Simulation summary

crystal; symmetry; method; result
Ta₅AgIn₄; P4/mmm; r²SCAN; density of states N(E) averaged over approximately E_F ± 0.2 eV 0.532 states/eV per atom
PtNiF₂; R3̄m; r²SCAN+rVV10; "density of states N(E) averaged over approximately E_F ± 0.2 eV 0.505 states/eV per atom; mean carrier speed at the Fermi energy 3.617 10⁵ m/s; spin polarization P close to the Fermi level 1.89 %; largest on-site spin moment 1.694 μ_B"